Computed values

When the ligand transfer F* + SiHCl(CH3)2 → Cl* + SiHF(CH3)2, which hands Cl to a top Zr atom (originally bonded to 6 F) on amorphous ZrF4 (1.39 nm² cell) is calculated with r2SCAN+rVV10 (remark: not checked against measurements; one site of one small amorphous model), the adsorption energy before reaction (negative if bound) is -0.73 eV, the reaction energy (from the separated reactants to the separated products) is -0.14 eV, the reaction energy (from the separated reactants to the adsorbed products, before desorption) is -0.88 eV and the desorption energy of the gaseous product is 0.75 eV.